{"formula": "PbSnAs2", "sg": "R3m, #160", "xc": "DFT (PBE)", "volume per atom [Å³ per atom]": 28}
{"formula": "Ti4VC5", "sg": "R-3m, #166", "xc": "PET-OMAD-S (machine-learned potential)", "minimum optical phonon frequency ω_min at the Γ point (imaginary modes negative) [cm⁻¹]": 139.8}
{"formula": "ZrSnS4", "case": "two-dimensional crystal", "xc": "hybrid DFT (HSE06)", "E_vac − E_VBM [eV]": 7.2}
{"formula": "ordered GaP0.5As0.5", "sg": "P3m1, #156", "case": "+3% (0001) biaxial strain", "xc": "GFN1-xTB (tight binding)", "volume per atom [Å³ per atom]": 24}
{"formula": "thiospinel CoNi2S4", "sg": "Fd-3m, #227", "case": "-1% (100) biaxial strain", "xc": "DFT (LDA)", "DOS near E_F (about ±0.4 eV) [states/eV per atom]": 0.559, "E(ε) − E(0) [meV per atom]": 1.925, "average in-plane stress (σ_xx + σ_yy)/2 (tensile > 0) [GPa]": -2.381}
{"formula": "ordered VW0.5Mo0.5S4", "sg": "P-6m2, #187", "xc": "DFT (PBE)", "remark": "doubtful: it includes the strain energy of another functional's geometry", "ΔE_f [eV per atom]": -0.9}
{"formula": "InGaAlSb3", "sg": "Cm", "case": "Cm order with 57% unlike pairs", "xc": "DFT (PBEsol)", "ΔE_f [eV per atom]": -0.1}
{"formula": "NaMn7O7F", "sg": "P3m1, #156", "case": "under uniaxial strain of +0.8% in the [0001] direction", "xc": "DFT (PBE)", "remark": "not the ground state", "a-axis length [Å]": 3.445, "unit-cell edge length c [Å]": 22.02, "mass per unit volume [g/cm³]": 3.953, "average nearest-neighbor distance [Å]": 2.079, "smallest first-neighbour distance of manganese [Å]": 2.051, "maximum first-shell bond length around manganese [Å]": 2.137}
{"formula": "FeB2N3", "sg": "R32, #155", "case": "moments aligned ferromagnetically", "xc": "DFT (PBEsol)", "maximum spin magnetic moment on a single atom [μB]": 0.696}
{"formula": "Hg3Zn3SeTe5", "sg": "P3m1", "xc": "WC", "ΔE_f [eV per atom]": -0.2}
{"formula": "MoSn2S6", "sg": "C2/m, #12", "case": "-1.2% (001) biaxial strain", "xc": "hybrid DFT (HSE06)", "maximum spin magnetic moment on a single atom [μB]": 1.708}
{"formula": "Pb2FeSnO6", "sg": "P4/mmm, #123", "xc": "DFT (r2SCAN)", "theoretical band gap [eV]": 0.0}